Computed values

trigonal TaGe2Sb [#156] by optB88-vdW (remark: doubtful: it includes the strain energy of another functional's geometry) -> formation energy per atom 0.38 eV atom⁻¹